Simulation summary

Crystal  Space group  System  Functional  Remark  E_vac − E_CBM [eV]
TaMoReSe6  -  Br substituting for Se (next to 1 Mo and 2 Re) in a sheet, 1 in 18  DFT-HSE06  doubtful  3.91
SrV3O8  C2/m  (110) surface, 9.3 Å film  SOGGA  -  4.54
Ba2TlPCl2 (11-20)  P-6m2  4.4 Å slab  DFT-PBEsol  -  2.45
Sb2OSSe  C2/m  2D sheet, 1L  HSE06+D3  -  3.15